| Crystal | Space group | System | Theory | Remark | Result |
|---|---|---|---|---|---|
| CsBrF2 | R-3m, rhombohedral | - | SCAN | doubtful: it relaxed to a cell whose proportions differ from the given one's by over 8% | enthalpy of formation -1.96 eV per atom |
| ZrNbPt12Sb2 | I4/mmm, tetragonal | - | PET-OMat-S (machine-learned potential) | - | average volume per atom 16.7 A^3/atom |
| AgTeS2 | Pmn21, orthorhombic | (010) plane strained biaxially by -1% | PBEsol | doubtful: the average over energy may be far from the value at the Fermi level itself, and can even change the other way | density of states N(E) averaged over approximately EF ± 0.2 eV 0.241 states/eV per atom |
| Sr4P2ClI | R-3m, rhombohedral | - | PBEsol | - | electron band mass 0.43 mₑ |